Calculated properties

Task: estimate the DFT-r2SCAN result for CrRe3N2 [Amm2].
Answer: modulus of rigidity 137 GPa and E-modulus 358 GPa